According to optB88-vdW//r2SCAN+rVV10, the reaction [C4H7O]* + Hf(MeCp)2Me(OMe) → Me* + [C4H7O]Hf(MeCp)2(OMe)* (Hf(MeCp)2Me(OMe) = methoxo(methyl)bis(methylcyclopentadienyl)hafnium) at a full inhibitor layer of butanal (bound by butanal → C4H7O* + ½ H2; 3.8 per nm²), less one molecule per cell, on bare Ru(0001) slab (1.57 nm² periodic slab model) (remark: not checked against measurements; an unconfirmed saddle) has a saddle-point energy relative to the isolated reactants of -0.48 eV and an activation energy from the adsorbed state of 0.79 eV. At the LAK ΔSCF on r2SCAN geometries level, an In atom (neighbours O at 2.08, 2.10, 2.20, 2.20, 2.22 and 2.35 Å; nearest metal Ga at 3.05 Å; 2.58 Å from the defect) at interstitial H (charge +1; as a hydroxyl; nearest metals Zn at 2.3 Å, In at 2.6 Å, In at 2.7 Å, In at 2.9 Å and In at 2.9 Å) in amorphous oxide with a metal composition of In:Ga:Zn = 2:1:1 (remark: not checked against measurements; a learned potential made the glass; without the cell's charged background, about 0.2 eV higher per unit of positive charge) shows an In 3d chemical shift in binding energy, referenced to the average of all In sites in the defect-free film of 0.09 eV. At the LDA level, perovskite-phase SrTiO3 with Ba occupying 4 of the Sr sites in 8 formula units (one quasi-random cell, (001) film clamped to the lattice of SrRuO3, space group P42mc) (remark: not checked against measurements; for one orientation of the dopants) shows an E(strained) − E(stress-free) of 7.3 meV per formula unit, an average biaxial stress (+ tensile, − compressive) of -2.7 GPa and a biaxial misfit strain (+ tensile, − compressive) of -0.94 %. According to r2SCAN ΔSCF, a Ga atom (neighbours O at 1.86, 1.91 and 1.97 Å; H at 1.54 Å; nearest metal In at 3.15 Å; 1.54 Å from the defect) at interstitial H (charge -1; as H on metal; nearest metals Ga at 1.5 Å, Ga at 3.0 Å, In at 3.0 Å, Ga at 3.1 Å and Ga at 3.2 Å) in amorphous In-Ga oxide (In:Ga = 3:1) (remark: not checked against measurements; a learned potential made the glass; usually not the lowest form at this charge; without the cell's charged background, about 0.2 eV higher per unit of positive charge) has a Ga 2p chemical shift in binding energy, referenced to the average of all Ga sites in the defect-free film of -0.19 eV. At the r2SCAN+rVV10 level, polar orthorhombic (Pca21) HfO2 with La on 6.25% of the cation sites and Mo on 3.12% of the cation sites (fully relaxed, single Hf29La2MoO64 SQS) shows an average low-frequency dielectric constant at constant strain of 23.8, a static dielectric tensor component ε_11 at fixed strain, with 1 along the long axis a of 20.5, a static dielectric constant along b at fixed strain of 26.2 and a static relative permittivity ε_r along the polar c-axis at constant strain of 24.6. At the ωB97X-D3(BJ) level, gaseous Ti(NMe2)4⁻ (doublet, anion of: tetrakis(dimethylamido)titanium (TDMAT)) shows a titanium–nitrogen distance (centre to ligand) of 1.995 Å, a minimum N-Ti-N angle of 108 deg and a largest angle subtended at Ti by two N atoms of 112 deg. At the r2SCAN+rVV10 level, the reaction O-H* + SiMe2(nBu)(NMe2) → O-SiMe2(nBu)* + HNMe2 (SiMe2(nBu)(NMe2) = butyl(dimethylamino)dimethylsilane) on amorphous Al2O3 with 7.2 OH per nm² (2.22 nm² cell) (remark: one patch of a glass that a learned potential made; the slab has a lower form) shows a d_Si-O (new bond, product state) of 1.69 Å. According to RPBE + defect scattering theory, interstitial platinum (Pt_i) in diplatinum silicide (I4/mmm, no. 139) (remark: not checked against measurements; may depend on the cell's size; spin-orbit coupling would change it) has a direction-averaged residual resistivity per atomic percent in the dilute limit of 14.2 μΩ cm per at.%. At the r2SCAN on r2SCAN+rVV10 geometries level, a (Sc_Ga)₂ complex at the 180° domain wall lying in the (10-10) plane of wurtzite GaN (inversion boundary IDB* with zigzag structure, defect charge state 0, located at (0.333, 0.667, 0) and (-0.333, 0.333, -0.5) of the paraelectric parent cell, periodic wall area 99 Å² per defect, wall moved without bending) (remark: not checked against measurements) shows an overall migration barrier of the domain wall past the defect in the easier direction of 3.640 eV, a maximum cumulative energy rise as the domain wall passes the defect, harder direction of 3.666 eV and a clean-wall barrier for an equal wall area of 3.418 eV. According to DD-RSH-CAM, P on N's site in wurtzite AlN (P63mc) has a full width at half maximum of the emission band at room temperature for electron capture at charge +1 of 0.60 eV. According to DD-RSH-CAM, a titanium-on-boron substitution (TiB) in Al7BN8 (Cm, no. 8) (ordered phase of the alloy) has a nearest-neighbour Ti–N distance, charge state +1 of 1.91 Å, a Ti dopant offset from the lattice site at q = +1 of 0.12 Å, a nearest-neighbour Ti–N distance, charge state 0 of 1.99 Å, a Ti dopant offset from the lattice site at q = 0 of 0.22 Å, a nearest-neighbour Ti–N distance, charge state -1 of 2.14 Å and a Ti dopant offset from the lattice site at q = -1 of 0.25 Å. At the r2SCAN+rVV10 level, the etch step (*O)2SiF2 + MeOH(g) → (*O)SiF2(OCH3) + *OH (MeOH breaking the Si-O back bond; once the site has reacted with 1 HF) on SiO2(101) surface in the α-cristobalite phase with a silanol number of 4.9 OH/nm² (single silanols) (lateral cell size: 1.63 nm²) shows a length of the new silicon–oxygen bond in the reaction product of 1.61 Å and a length of the new oxygen–hydrogen bond in the reaction product of 0.97 Å. At the r2SCAN level, the Si-terminated fluorite CoSi2(111) / 3.3 Cl atoms per nm² / Si-terminated fluorite CoSi2(111) junction (listed from the bottom up, close-packed rows parallel, the two leads aligned) (remark: an idealized interface; a lower structure may exist) shows an electrons lost per unit area by the Cl (Bader analysis, negative if gained) of -1.9 e/nm². According to r2SCAN+rVV10, a tetragonal PbTiO3(001) thin film (space group P4mm) with chromium (001) top and bottom electrodes shorted together (abrupt interfaces, bcc Cr metal strained to match a single-domain, TiO2-terminated film of 17 cation planes) (remark: the same calculation in HSE06 missed its lab check; carriers spilled into the film in r2SCAN+rVV10, so barriers and fields reflect a pinned band edge, not the interface) has an electron barrier height for polarization directed away from the interface of 0.25 eV, an electron SBH at the interface on the head side of the polarization vector of -0.30 eV, a hole Schottky barrier height with polarization pointing away from the interface of 1.75 eV and a hole SBH at the interface on the head side of the polarization vector of 2.29 eV. According to HSE06 (partly with r2SCAN force constants) + T-matrix and Boltzmann transport, an antimony-on-boron substitution (SbB) in boron nitride (F-43m, no. 216) (N_defect = 1e20 cm^-3, charge state +2, free-carrier scattering omitted) (remark: the same calculation in r2SCAN missed its lab check on dopants that give free carriers; the defect's scattering is probably a little low; from a small supercell, whose images affect the defect strongly) has a κ_L at 200 K of 391 W/mK, a κ_L at 400 K of 301 W/mK and a κ_L at 600 K of 267 W/mK. According to HISS, H at an interstitial site in amorphous In-Zn oxide (In:Zn = 1:2 at. ratio) (number of atoms: 156, sample index: 4) (remark: a learned potential made the glass; the activation energy is too high, to judge by measurements) has a migration energy for long-range transport measured from the global-minimum site, charge state +1 of 1.29 eV. At the CCSD(T)//ωB97X-D3(BJ) level, gas-phase negative ion formation via e⁻ + CrO(OH) → Cr(OH)⁻ + O (remark: not checked against measurements; some of this molecule's thresholds have a large triples correction) shows a minimum energy thermochemically required for the reaction at 0 K of 4.84 eV. According to PBE0-D3(BJ)/SMD//B3LYP-D4 with no outer waters, the aqueous half-reaction [MoF5(OH)]⁻ + H⁺ + e⁻ ⇌ [MoF5(H2O)]⁻ (remark: the same calculation in ωB97M-V/SMD missed its lab check; the method's mean absolute error on like measurements is 0.38 V) has a standard reduction potential on the SHE scale of 0.46 V. At the PBEsol + transition-state theory with r2SCAN vibrations level, a single Ti atom adsorbed on the (001) surface (Si/Ti termination) of C49-structured TiSi2 (unreconstructed) (remark: the same calculation in r2SCAN missed its lab check on pure metals' adatoms; its lowest form is Ti on Si's site plus Si adatom; a lower path may exist; uses lower magnetic states in which it wasn't relaxed; this ideal face wouldn't be stable in equilibrium) shows a base-10 logarithm of the defect diffusion coefficient (cm²/s) across [100] at 300 °C of -22.1, a base-10 logarithm of the surface mass-transport coefficient δD in cm³ s⁻¹ across [100] at 100 °C, stoichiometric material of -62.6, a base-10 logarithm of the surface mass-transport coefficient δD in cm³ s⁻¹ across [100] at 300 °C, stoichiometric material of -43.2 and a base-10 logarithm of the surface mass-transport coefficient δD in cm³ s⁻¹ across [100] at 400 °C, stoichiometric material of -37.9. At the PBEsol on HSE06 geometries level, the carbon–vacancy complex (CO–VO) in monoclinic gallium oxide (charge +1, spin 1/2, on the O site with 3 Ga at a mean 1.91 Å and the O site with 4 Ga at a mean 2.01 Å, about Cs symmetry, nucleus: Ga with 4 O at 1.88 to 2.17 Å and 1 C at 1.91 Å, 1.91 Å from the atom with the most spin, mean of 2 alike) (remark: this charge is never the stable one; the isotropic part lacks core polarization) shows a gallium-69 contact hyperfine constant of -189 MHz and a b(⁶⁹Ga) (axial hf term, A∥ = a + 2b) of 3.68 MHz. According to PBEsol, Ca-Ti co-doped wurtzite Al0.75Sc0.25N with 8.33% Ca and 8.33% Ti on the cation sites (fully relaxed, single Al28Sc12Ti4Ca4N48 SQS) (remark: the same calculation in r2SCAN+rVV10 missed its lab check) has a piezoelectric coupling coefficient k_t^2 of 21.5 %. At the PBEsol on r2SCAN+rVV10 geometries level, perovskite-phase SrTiO3 with Ca occupying 1 of the Sr sites in 8 formula units (stress-free, space group P1, pseudocubic axes a ≤ b ≤ c) (remark: not checked against measurements) shows a site-averaged aa component of the Sr Born effective charge tensor of 2.52 e, a bb component of the Born effective charge tensor averaged over Sr sites of 2.52 e, a site-averaged BEC of Sr along c of 2.56 e, a site-averaged aa component of the Ca Born effective charge tensor of 2.48 e, a bb component of the Born effective charge tensor averaged over Ca sites of 2.48 e and a site-averaged BEC of Ca along c of 2.67 e. According to harmonic transition-state theory on r2SCAN+rVV10//rev-vdW-DF2, the elementary step CHCCHC* + * → CCHCC* + H* on Ir(211) (remark: the same calculation in rev-vdW-DF2 missed its lab check on barriers) has a 200 °C forward rate constant, log10(k/s⁻¹) of 3.3, a 300 °C forward rate constant, log10(k/s⁻¹) of 5.1, a 400 °C forward rate constant, log10(k/s⁻¹) of 6.4 and a lg(k_rev/s⁻¹) at 300 °C, site-normalised, unit coverages of 4.2. According to r2SCAN+rVV10, the reaction O-H* + Mo(NMe2)4 → O-Mo(NMe2)3* + HNMe2 (with further changes of bonds; Mo(NMe2)4 = tetrakis(dimethylamido)molybdenum) on amorphous Ta2O5 with 4.7 OH/nm² (1.27 nm² periodic slab model) (remark: one patch of a glass that a learned potential made; other bonds change too; the slab has a lower form) has a d_Mo-O (new bond, product state) of 1.93 Å.